Computed values

At the ωB97X-D3(BJ) level, the gas-phase protolysis CoCl2 + H2O2 → Co(OOH)Cl + HCl shows a Co–Cl bond distance (reacting bond, first reactant) of 2.09 Å, a Co-Cl Mayer BO (reacting bond, reactant 1) of 1.13, a Co partial charge in the first reactant (Hirshfeld scheme) of 0.44 e, a H–O interatomic distance for the bond undergoing reaction in the second reactant of 0.97 Å and a MBO of the reacting H–O bond in reactant 2 of 0.98.